Calculated properties

## HN(CH$_3$)$_2$ adspecies on the Si termination of Mo$_5$Si$_3$(110)
r2SCAN+rVV10//rev-vdW-DF2 results
remark: the same calculation in rev-vdW-DF2 missed its lab check
binding energy to the surface (negative if bound): -1.18 eV
formation energy (gas-phase references: CH$_4$, NH$_3$, H$_2$): 0.93 eV

## ZrCl$_4$ on the bare InP(110) surface, molecular adsorption, coverage 0.68 nm⁻²
r2SCAN+rVV10 results
remark: this method missed its lab check
ΔE$_{ads}$ (negative means binding): -1.53 eV